Q: What does r²SCAN give for a Sr dopant on a La site (SrLa) in La2RhPt3Si4 [C222, #21] (1/6 substitution)?
A: The substitution energy is 1.0 eV.

Q: What does r2SCAN+D3(BJ) give for a Sb dopant on an As site (SbAs) (6-fold site) in As2SSe2 [C2/m, #12] (1/12 substitution)?
A: The substitution energy is -0.2 eV.

Task: estimate the r²SCAN result for a Cd dopant on a Sn site (CdSn) in NiCuSn4 [P4/mmm, #123] (1/16 substitution).
Answer: substitution energy -0.3 eV

Task: estimate the LDA result for Ca substituting for Mg in MgZn2O3 [C2221] (1 in 8) (remark: doubtful: it includes the strain energy of another functional's geometry).
Answer: substitution energy -0.4 eV